Calculated properties

| Crystal | Space group | System | Theory | Surface energy per unit area [J/m^2] |
|---|---|---|---|---|
| ZrCoSi | Pnma | (100) surface, 6.4 Å film | r2SCAN | 2.4 |